Zr₄Pt₂Pd₂Al₃Ga [Imm2] was studied in r2SCAN, where its volumetric mass density equals 8.993 g/cm³, its ⟨dNN⟩ equals 2.699 Å, its cell length a equals 4.514 Å, its cell length b equals 11.70 Å, its unit-cell edge length c equals 7.821 Å and its mean separation ⟨d⟩ between gallium and its 11 closest neighbors equals 2.868 Å.
Within PBEsol, MgLi₂SiSe₃S [Cm] is found to have a volumetric mass density of 3.135 g/cm³, a ⟨dNN⟩ of 2.302 Å, a cell length a of 7.862 Å, a cell length b of 7.959 Å, a unit-cell edge length c of 6.862 Å and a cell angle beta (conventional cell) of 124.2 deg.
Within r2SCAN, BaCuAgO₂ [C2/c] is found to have a volumetric mass density of 6.475 g/cm³, a ⟨dNN⟩ of 2.032 Å, a cell length a of 8.204 Å, a cell length b of 8.177 Å, a unit-cell edge length c of 6.483 Å and a cell angle beta (conventional cell) of 126.5 deg.
Within HSE06, BaSrLaFeO6 [F-43m] (remark: not the ground state) is found to have a volumetric mass density of 5.951 g/cm³, a ⟨dNN⟩ of 2.120 Å, a cell length a of 8.318 Å, a mean separation ⟨d⟩ between barium and its 12 closest neighbors of 2.949 Å and a mean separation ⟨d⟩ between strontium and its 12 closest neighbors of 2.949 Å.
Pt₄Zn₃Au [Fmm2] was studied in r2SCAN, where its volumetric mass density equals 16.27 g/cm³, its ⟨dNN⟩ equals 2.661 Å, its cell length a equals 5.571 Å, its cell length b equals 7.825 Å, its unit-cell edge length c equals 10.99 Å and its mean separation ⟨d⟩ between zinc and its 12 closest neighbors equals 2.758 Å.
Na₂Te₂AsPO₁₀ [P1] was studied in r2SCAN, where its volumetric mass density equals 4.294 g/cm³, its ⟨dNN⟩ equals 1.774 Å, its cell length a equals 5.692 Å, its cell length b equals 6.592 Å, its unit-cell edge length c equals 6.951 Å and its mean separation ⟨d⟩ between phosphorus and its 4 closest neighbors equals 1.546 Å.
ordered Hf₁.₅Ti₂.₅Ru [P1] was studied in r2SCAN, where its volumetric mass density equals 9.243 g/cm³, its ⟨dNN⟩ equals 2.666 Å, its cell length a equals 5.446 Å, its cell length b equals 5.550 Å, its unit-cell edge length c equals 6.327 Å and its mean separation ⟨d⟩ between titanium and its 14 closest neighbors equals 3.043 Å.
Within PBEsol, Fe₁₄CoNi [I4/mmm] is found to have a volumetric mass density of 8.499 g/cm³, a ⟨dNN⟩ of 2.420 Å, a cell length a of 5.598 Å, a unit-cell edge length c of 11.22 Å, a mean separation ⟨d⟩ between cobalt and its 8 closest neighbors of 2.415 Å and a mean separation ⟨d⟩ between nickel and its 8 closest neighbors of 2.439 Å.
Pb₆Se₅S [P6̄2m] was studied in r2SCAN, where its volumetric mass density equals 7.864 g/cm³, its ⟨dNN⟩ equals 3.063 Å, its cell length a equals 7.359 Å, its unit-cell edge length c equals 7.520 Å, its mean separation ⟨d⟩ between sulfur and its 6 closest neighbors equals 3.039 Å and its mean separation ⟨d⟩ between selenium and its 6 closest neighbors equals 3.102 Å.
Within r2SCAN+D3(BJ), tungsten sulfoselenide [C2/m] is found to have a volumetric mass density of 8.440 g/cm³, a ⟨dNN⟩ of 2.444 Å, a cell length a of 26.19 Å, a cell length b of 3.233 Å, a unit-cell edge length c of 5.588 Å and a cell angle beta (conventional cell) of 101.2 deg.
Ga4NbVP2O16 [I-4] was studied in HSE06, where its volumetric mass density equals 2.825 g/cm³, its ⟨dNN⟩ equals 1.667 Å, its cell length a equals 7.433 Å, its unit-cell edge length c equals 15.76 Å, its mean separation ⟨d⟩ between vanadium and its 4 closest neighbors equals 1.691 Å and its mean separation ⟨d⟩ between niobium and its 4 closest neighbors equals 1.822 Å.
CdMg₂HgS₃Se [Amm2] was studied in r2SCAN, where its volumetric mass density equals 4.464 g/cm³, its ⟨dNN⟩ equals 2.495 Å, its cell length a equals 4.147 Å, its cell length b equals 8.311 Å, its unit-cell edge length c equals 11.59 Å and its mean separation ⟨d⟩ between mercury and its 4 closest neighbors equals 2.589 Å.
Within r2SCAN, Sc₄Pd₄SnPb [P4/m] is found to have a volumetric mass density of 8.017 g/cm³, a ⟨dNN⟩ of 2.804 Å, a cell length a of 7.620 Å, a unit-cell edge length c of 3.322 Å, a mean separation ⟨d⟩ between tin and its 14 closest neighbors of 3.185 Å and a mean separation ⟨d⟩ between lead and its 14 closest neighbors of 3.233 Å.
Within r2SCAN, Ba₂CuNi₃P₈ [P4̄m2] is found to have a volumetric mass density of 5.080 g/cm³, a ⟨dNN⟩ of 2.364 Å, a cell length a of 6.547 Å, a unit-cell edge length c of 5.812 Å, a mean separation ⟨d⟩ between nickel and its 4 closest neighbors of 2.212 Å and a mean separation ⟨d⟩ between copper and its 4 closest neighbors of 2.294 Å.
Within HSE06, Cs₃Ag₂Cl₃I₂ [I4/mmm] is found to have a volumetric mass density of 3.830 g/cm³, a ⟨dNN⟩ of 3.015 Å, a cell length a of 5.528 Å, a unit-cell edge length c of 27.66 Å and a mean separation ⟨d⟩ between iodine and its 4 closest neighbors of 2.963 Å.
Ca₄Mg₂Co₃Rh [C2] was studied in PBEsol, where its volumetric mass density equals 4.008 g/cm³, its ⟨dNN⟩ equals 2.665 Å, its cell length a equals 9.908 Å, its cell length b equals 5.202 Å, its unit-cell edge length c equals 8.760 Å and its cell angle beta (conventional cell) equals 116.3 deg.
LaYN₂ [P4/mmm] was studied in r2SCAN, where its volumetric mass density equals 6.333 g/cm³, its ⟨dNN⟩ equals 2.559 Å, its mean separation ⟨d⟩ between lanthanum and its 6 closest neighbors equals 2.560 Å and its mean separation ⟨d⟩ between yttrium and its 6 closest neighbors equals 2.560 Å.
Mg₃CdZn₂Te₃S₃ [Pm] was studied in PBEsol, where its volumetric mass density equals 4.181 g/cm³, its ⟨dNN⟩ equals 2.490 Å, its cell length a equals 7.236 Å, its cell length b equals 4.225 Å, its unit-cell edge length c equals 20.78 Å and its cell angle beta (conventional cell) equals 96.29 deg.
V₅Cr₆MoGe₄ [C2] was studied in r2SCAN, where its volumetric mass density equals 7.856 g/cm³, its ⟨dNN⟩ equals 2.379 Å, its cell length a equals 11.41 Å, its cell length b equals 6.565 Å, its unit-cell edge length c equals 6.573 Å and its cell angle beta (conventional cell) equals 125.1 deg.
Hf₄Zr₂GaBi₂ [Amm2] was studied in r2SCAN, where its volumetric mass density equals 11.50 g/cm³, its ⟨dNN⟩ equals 2.850 Å, its cell length a equals 3.977 Å, its cell length b equals 13.18 Å, its unit-cell edge length c equals 7.631 Å and its mean separation ⟨d⟩ between hafnium and its 11 closest neighbors equals 3.129 Å.
Cs₂K₂CdAs₂ [R3̄m] was studied in HSE06, where its volumetric mass density equals 3.261 g/cm³, its ⟨dNN⟩ equals 3.136 Å, its cell length a equals 5.962 Å, its unit-cell edge length c equals 30.09 Å and its mean shortest distance from As to any other atom equals 2.491 Å.
YCo₂Ni₂Sn₆ [Fmm2] was studied in r2SCAN, where its volumetric mass density equals 8.213 g/cm³, its ⟨dNN⟩ equals 2.566 Å, its cell length a equals 9.447 Å, its cell length b equals 9.468 Å, its unit-cell edge length c equals 9.371 Å and its mean separation ⟨d⟩ between cobalt and its 8 closest neighbors equals 2.617 Å.
Nb2RuAl3 [P63/mmc] was studied in r2SCAN, where its volumetric mass density equals 6.589 g/cm³, its ⟨dNN⟩ equals 2.622 Å, its cell length a equals 5.177 Å, its unit-cell edge length c equals 7.989 Å and its mean separation ⟨d⟩ between ruthenium and its 6 closest neighbors equals 2.505 Å.
Within r2SCAN, HfAgAu₇ [Fmm2] is found to have a volumetric mass density of 17.16 g/cm³, a ⟨dNN⟩ of 2.873 Å, a cell length a of 4.119 Å, a cell length b of 12.41 Å, a unit-cell edge length c of 12.61 Å and a mean separation ⟨d⟩ between gold and its 12 closest neighbors of 2.945 Å.
Within HSE06, ZrSn3O8 [Immm] is found to have a volumetric mass density of 6.491 g/cm³, a ⟨dNN⟩ of 2.065 Å, a cell length a of 6.420 Å, a cell length b of 6.755 Å, a unit-cell edge length c of 6.788 Å and a mean separation ⟨d⟩ between tin and its 6 closest neighbors of 2.068 Å.
Zr₂O₂TeS [Imma] was studied in HSE06+D3, where its volumetric mass density equals 5.608 g/cm³, its ⟨dNN⟩ equals 2.396 Å, its cell length a equals 4.971 Å, its cell length b equals 4.977 Å, its unit-cell edge length c equals 17.91 Å and its mean separation ⟨d⟩ between tellurium and its 12 closest neighbors equals 3.339 Å.
Rh₄As₄Te₃Se [R3] was studied in HSE06, where its volumetric mass density equals 8.546 g/cm³, its ⟨dNN⟩ equals 2.504 Å, its cell length a equals 8.614 Å, its unit-cell edge length c equals 10.64 Å, its mean separation ⟨d⟩ between tellurium and its 4 closest neighbors equals 2.597 Å and its mean separation ⟨d⟩ between selenium and its 4 closest neighbors equals 2.548 Å.
Zr2Cu3Al [Fmmm] was studied in r2SCAN, where its volumetric mass density equals 7.021 g/cm³, its ⟨dNN⟩ equals 2.614 Å and its mean separation ⟨d⟩ between aluminum and its 3 closest neighbors equals 2.519 Å.
Within r2SCAN, TiCuAgF8 [P3m1] is found to have a volumetric mass density of 4.356 g/cm³, a ⟨dNN⟩ of 1.925 Å, a cell length a of 6.366 Å, a unit-cell edge length c of 4.033 Å, a mean separation ⟨d⟩ between silver and its 5 closest neighbors of 2.113 Å and a mean separation ⟨d⟩ between copper and its 5 closest neighbors of 2.008 Å.
NaLa₂TlSe₃S [Pm] was studied in PBEsol, where its volumetric mass density equals 5.558 g/cm³, its ⟨dNN⟩ equals 2.976 Å, its cell length a equals 7.487 Å, its cell length b equals 4.311 Å, its unit-cell edge length c equals 7.641 Å and its cell angle beta (conventional cell) equals 110.3 deg.
Sr₂Mg₂AgAu₃Zn₂ [C2] was studied in PBEsol, where its volumetric mass density equals 8.034 g/cm³, its ⟨dNN⟩ equals 2.741 Å, its cell length a equals 5.952 Å, its cell length b equals 12.30 Å, its unit-cell edge length c equals 5.963 Å and its cell angle beta (conventional cell) equals 94.28 deg.
Within r2SCAN, Mo₂CoNi₂Si₄ [Imm2] is found to have a volumetric mass density of 6.406 g/cm³, a ⟨dNN⟩ of 2.319 Å, a cell length a of 3.662 Å, a cell length b of 5.583 Å, a unit-cell edge length c of 12.19 Å and a mean separation ⟨d⟩ between molybdenum and its 9 closest neighbors of 2.583 Å.